Calculated properties

Task: estimate the r²SCAN result for KBa₄Zn₂Al₃Bi in P6̄m2, hexagonal.
Answer: cell volume per atom 32.0 A^3/atom